compound & space group & method & remark & result \\
\hline
intermetallic Sr$_3$Zn$_6$Sn$_5$ & No. 59 & r²SCAN & - & ⟨V$_{Bader}$⟩(Sr) 20.3 Å^3; ⟨V$_{Bader}$⟩(Zn) 19.6 Å^3; ⟨V$_{Bader}$⟩(Sn) 32.4 Å^3 \\
Sr$_2$SiTe$_2$Se$_2$ & No. 11 & r2SCAN+rVV10 & - & cell volume per atom 30.2 Å³/atom \\
Ca$_2$InBiN (calcium indium bismuth nitride) & No. 123 & r²SCAN & - & absorption cross section per unit volume of a small sphere in water from 400 to 700 nm 14 μm²/μm³; absorption cross section per unit volume of a small sphere in water from 700 to 1350 nm 6.0 μm²/μm³ \\
CsPb(BF$_4$)$_3$ & No. 8 & r²SCAN & - & n-type DOS effective mass 6.9 m₀; effective density of states at the conduction band edge at 300 K 4.5e+20 per cm³; energy separation between the two lowest conduction bands 0.08 eV; valence-band hole effective mass 15 m₀; effective hole mass for density of states calculations 18 m₀; N$_v$ at 300 K 1.9e+21 per cm³ \\
intermetallic Sc$_5$IrGa$_4$ & No. 123 & r²SCAN & - & nearest-neighbour Sc–Ir distance 2.80 Å; nearest-neighbour Sc–Ga distance 2.88 Å \\
LiGaSi & F-43m & r²SCAN & - & theoretical band-gap energy 0.32 eV \\
intermetallic Ir$_2$NiGa & No. 123 & r²SCAN & - & L* (CIELAB colour) 81; redness (a*) -1; b* (CIELAB color) 4; CIELAB chroma C* 4 \\
intermetallic YMgAuZn & No. 216 & r²SCAN & metallic, and in good metals electrons carry most of the heat & B/G 2.80; longitudinal wave velocity 3.89 km s⁻¹; shear wave velocity 1.91 km s⁻¹; mean acoustic wave velocity 2.15 km s⁻¹; T$_D$ 235 K; κ$_L$,min 0.58 W/m-K \\